Calculations on Li2NbSe2 (lithium niobium selenide) (P-4m2) with DFT-LDA yield a volume of 19.6 Å³/atom. With PET-OMAD-S (machine-learned potential), we obtain for Hf5TiN6 (hafnium titanium nitride) (P4/mmm) ([100] axis strained uniaxially by -2%) a volume of 11.0 Å³/atom.